{"compound": "Hf3NbO8", "space_group": "P-4m2", "system": "+0.8% biaxial strain in the (110) plane", "method": "DFT (r2SCAN)", "volume [Å³ per atom]": 11}
{"compound": "AgBaGaF6", "space_group": "P312, No. 149", "method": "PET-MAD-S 1.6 (machine-learned potential)", "shear modulus (Hill average) [GPa]": 10.43, "Young's modulus (Hill average) [GPa]": 29.41, "elastic constant C11 [GPa]": 78.38, "elastic constant C12 [GPa]": 69.34, "elastic constant C13 [GPa]": 42.43, "elastic constant C33 [GPa]": 55.75}